Calculated properties

* bare β-Ga2O3(010), ordered monolayer of the carboxylic acid C9H18O2 (R-COOH → RCOO* + H*, R = octyl, H* on a surface anion): r2SCAN+rVV10 on rev-vdW-DF2 geometries (remark: not checked against measurements; the uncoated surface has a lower, rebuilt form; a small difference, which magnifies errors) reaction energy per added molecule (on going from 1.46 to 2.91 per nm², negative if favourable) -2.6 eV, reaction energy per added molecule (on going from 2.91 to 4.37 per nm², negative if favourable) -2.8 eV
* unpassivated (110) face of rutile-structured TiO₂, ordered monolayer of the thiol C11H22S (R-SH → RS* + H*, R = undec-10-enyl, H* on a surface anion): BEEF-vdW on rev-vdW-DF2 geometries (remark: not checked against measurements; sensitive to the slab's thickness; a small difference, which magnifies errors; at one density or more, not every molecule is bonded to the surface; at one density or more, protons moved, so the layer isn't quite the equation's product) reaction energy per added molecule (on going from 3.49 to 5.23 per nm², negative if favourable) -0.4 eV
* bare (110)-oriented niobium surface, ordered monolayer of the carboxylic acid C13H26O2 (R-COOH → RCOO* + ½ H2, R = dodecyl): r2SCAN+rVV10 on rev-vdW-DF2 geometries (remark: not checked against measurements; a small difference, which magnifies errors; at one density or more, a carboxylate has bent over, and binds through its carbon too) reaction energy per added molecule (on going from 3.72 to 4.34 per nm², negative if favourable) -3.5 eV, reaction energy per added molecule (on going from 4.34 to 5.21 per nm², negative if favourable) -3.2 eV
* bare AlN(10-10), ordered monolayer of the carboxylic acid C8H8O2 (R-COOH → RCOO* + H*, R = benzyl, H* on a surface anion): rev-vdW-DF2 (remark: not checked against measurements; a small difference, which magnifies errors) reaction energy per added molecule (on going from 2.59 to 3.24 per nm², negative if favourable) -5.0 eV, reaction energy per added molecule (on going from 3.24 to 4.32 per nm², negative if favourable) -2.5 eV
* bare α-Al2O3(1-102), ordered monolayer of the sulfonic acid C8H18O3S (R-SO3H → RSO3* + H*, R = octyl, H* on a surface anion): rev-vdW-DF2 (remark: not checked against measurements; a small difference, which magnifies errors) reaction energy per added molecule (on going from 2.74 to 4.11 per nm², negative if favourable) -4.2 eV
* bare (111)-oriented iridium surface, ordered monolayer of the phosphonic acid C11H23O3P (R-PO(OH)2 → RPO3H* + ½ H2, R = undec-10-enyl): r2SCAN+rVV10 on rev-vdW-DF2 geometries (remark: not checked against measurements; a thicker slab probably binds a little more strongly; a small difference, which magnifies errors) reaction energy per added molecule (on going from 3.93 to 4.49 per nm², negative if favourable) -2.6 eV, reaction energy per added molecule (on going from 4.49 to 5.24 per nm², negative if favourable) -1.8 eV
* uncovered (101̄0) surface of hexagonal wurtzite-type ZnO, ordered monolayer of the carboxylic acid C8H8O2 (R-COOH → RCOO* + H*, R = benzyl, H* on a surface anion): rev-vdW-DF2 (remark: not checked against measurements; a small difference, which magnifies errors) reaction energy per added molecule (on going from 2.39 to 2.98 per nm², negative if favourable) -2.0 eV, reaction energy per added molecule (on going from 2.98 to 3.98 per nm², negative if favourable) -1.9 eV
* clean RuO₂(110), ordered monolayer of the sulfonic acid C12H26O3S (R-SO3H → RSO3* + H*, R = dodecyl, H* on a surface anion): optB88-vdW on rev-vdW-DF2 geometries (remark: not checked against measurements; r2SCAN+rVV10's magnetism here may be an artefact; a small difference, which magnifies errors; at one density or more, not every molecule is bonded to the surface; at one density or more, protons moved, so the layer isn't quite the equation's product; at one density or more, without spin, though the layer may be magnetic) reaction energy per added molecule (on going from 3.40 to 5.10 per nm², negative if favourable) -2.3 eV
* bare tetragonal SrTiO3(001), TiO2-ended, ordered monolayer of the thiol C8H18S (R-SH → RS* + H*, R = octyl, H* on a surface anion): optB88-vdW on rev-vdW-DF2 geometries (remark: not checked against measurements; a small difference, which magnifies errors; at one density or more, protons moved, so the layer isn't quite the equation's product) reaction energy per added molecule (on going from 3.30 to 4.95 per nm², negative if favourable) -2.0 eV
* bare monoclinic ZrO₂(1̄11) substrate, ordered monolayer of the phosphonic acid C12H11O3P (R-PO(OH)2 → RPO3H* + H*, R = biphenyl-4-yl, H* on a surface anion): BEEF-vdW on rev-vdW-DF2 geometries (remark: not checked against measurements; a small difference, which magnifies errors; at one density or more, a proton has passed between the heads, so the equation gives their average form; at one density or more, protons moved, so the layer isn't quite the equation's product) reaction energy per added molecule (on going from 2.25 to 4.51 per nm², negative if favourable) -1.2 eV
* bare (111)-oriented silver surface, ordered monolayer of the amine C8H19N (R-NH2 → RNH2*, R = octyl): r2SCAN+rVV10 on rev-vdW-DF2 geometries (remark: not checked against measurements; a small difference, which magnifies errors; at one density or more, not every molecule is bonded to the surface) reaction energy per added molecule (on going from 3.97 to 4.63 per nm², negative if favourable) -1.0 eV, reaction energy per added molecule (on going from 4.63 to 5.56 per nm², negative if favourable) -1.7 eV
* Si(111) with a full monolayer of atomic H in atop positions, ordered monolayer of the alkene C8H7F9 (Si-H* + R-CH=CH2 → Si-CH2CH2R*, R = 1H,1H,2H,2H-perfluorohexyl): optB88-vdW on rev-vdW-DF2 geometries (remark: not checked against measurements; a small difference, which magnifies errors) reaction energy per added molecule (on going from 2.23 to 2.61 per nm², negative if favourable) -2.1 eV, reaction energy per added molecule (on going from 2.61 to 3.13 per nm², negative if favourable) -2.3 eV
* bare (111)-oriented gold surface, ordered monolayer of the sulfonic acid C6H6O3S (R-SO3H → RSO3* + ½ H2, R = phenyl): r2SCAN+rVV10 on rev-vdW-DF2 geometries (remark: not checked against measurements; without the herringbone reconstruction; a small difference, which magnifies errors) reaction energy per added molecule (on going from 3.43 to 3.92 per nm², negative if favourable) -1.1 eV, reaction energy per added molecule (on going from 3.92 to 4.58 per nm², negative if favourable) -1.5 eV
* bare La₂O₃(0001) in its hexagonal polymorph, ordered monolayer of the carboxylic acid C19H38O2 (R-COOH → RCOO* + H*, R = octadecyl, H* on a surface anion): optB88-vdW on rev-vdW-DF2 geometries (remark: not checked against measurements; a small difference, which magnifies errors; at one density or more, includes a rearrangement of the surface) reaction energy per added molecule (on going from 2.99 to 3.74 per nm², negative if favourable) -4.7 eV, reaction energy per added molecule (on going from 3.74 to 4.99 per nm², negative if favourable) -1.9 eV
* bare CoSi2(111), ending in a Si-Co-Si trilayer, ordered monolayer of the carboxylic acid C13H26O2 (R-COOH → RCOO* + ½ H2, R = dodecyl): BEEF-vdW on rev-vdW-DF2 geometries (remark: not checked against measurements; a small difference, which magnifies errors) reaction energy per added molecule (on going from 3.28 to 4.10 per nm², negative if favourable) -3.2 eV
* clean Cu₂O(111), ordered monolayer of the amine C10H6F17N (R-NH2 → RNH2*, R = 1H,1H,2H,2H-perfluorodecyl): r2SCAN+rVV10 on rev-vdW-DF2 geometries (remark: not checked against measurements; a non-stoichiometric surface may be more stable; a small difference, which magnifies errors; at one density or more, includes a rearrangement of the surface; at one density or more, the reference surface relaxed to a lower form) reaction energy per added molecule (on going from 1.61 to 2.15 per nm², negative if favourable) -1.9 eV
* bare (110)-oriented tungsten surface, ordered monolayer of the phosphonic acid C6H2F5O3P (R-PO(OH)2 → RPO3H* + ½ H2, R = pentafluorophenyl): r2SCAN+rVV10 on rev-vdW-DF2 geometries (remark: not checked against measurements; a small difference, which magnifies errors) reaction energy per added molecule (on going from 2.83 to 3.54 per nm², negative if favourable) -3.6 eV, reaction energy per added molecule (on going from 3.54 to 4.04 per nm², negative if favourable) -5.0 eV
* bare Pt(111), ordered monolayer of the phosphonic acid C6H7O3P (R-PO(OH)2 → RPO3H* + ½ H2, R = phenyl): optB88-vdW on rev-vdW-DF2 geometries (remark: not checked against measurements; a small difference, which magnifies errors; at one density or more, includes a rearrangement of the surface) reaction energy per added molecule (on going from 4.28 to 5.00 per nm², negative if favourable) -1.9 eV
* bare RuAl(110), ordered monolayer of the amine C4H11N (R-NH2 → RNH2*, R = butyl): BEEF-vdW on rev-vdW-DF2 geometries (remark: not checked against measurements; r2SCAN+rVV10's magnetism here may be an artefact; a small difference, which magnifies errors) reaction energy per added molecule (on going from 3.19 to 3.99 per nm², negative if favourable) -0.4 eV, reaction energy per added molecule (on going from 3.99 to 5.32 per nm², negative if favourable) -0.6 eV
* 4H-SiC(0001) slab whose top Si atoms each carry one OH, ordered monolayer of the aminosilane C16H37NSi (O-H* + R-SiMe2(NMe2) → O-SiMe2R* + HNMe2, R = dodecyl): rev-vdW-DF2 (remark: not checked against measurements; on the hexagonally stacked one of this polytype's two terraces; a small difference, which magnifies errors; at one density or more, the reference surface relaxed to a lower form) reaction energy per added molecule (on going from 2.44 to 3.05 per nm², negative if favourable) -0.7 eV